Calculated properties

At the HSE06 level, Ge-site C in ordered GeSe$_{0.25}$S$_{0.75}$ (space group #2) (an ordered alloy, on the 2i site with 2 S + 1 Se neighbours at a mean 2.47 Å) shows a r$_{min}$(C–S), charge state q = +2 of 1.69 Å, a C dopant offset from the lattice site at q = +2 of 1.13 Å, a r$_{min}$(C–S), charge state q = +1 of 1.74 Å, a C dopant offset from the lattice site at q = +1 of 1.07 Å, a r$_{min}$(C–S), charge state q = 0 of 1.74 Å and a C dopant offset from the lattice site at q = 0 of 1.12 Å.
According to HSE06, C in an interstitial position in cubic ZnS has a r$_{min}$(C–S), charge state q = +3 of 1.74 Å, a r$_{min}$(C–S), charge state q = +2 of 1.70 Å, a r$_{min}$(C–S), charge state q = +1 of 1.59 Å, a r$_{min}$(C–S), charge state q = 0 of 1.65 Å, a r$_{min}$(C–S), charge state q = -1 of 1.71 Å and a r$_{min}$(C–S), charge state q = -2 of 1.77 Å.